Computed values

Within detailed balance with unit sticking on optB88-vdW//rev-vdW-DF2, iPr-dad adsorbed on Al/Ni-terminated NiAl(110) (iPr-dad: 1,4-diisopropyl-1,4-diazabutadiene) (remark: the same calculation in rev-vdW-DF2 missed its lab check on binding energies) is found to have a desorption rate constant at 200 °C, log10(k/s⁻¹) of -3.8, a desorption rate constant at 300 °C, log10(k/s⁻¹) of 0.2 and a desorption rate constant at 400 °C, log10(k/s⁻¹) of 3.0.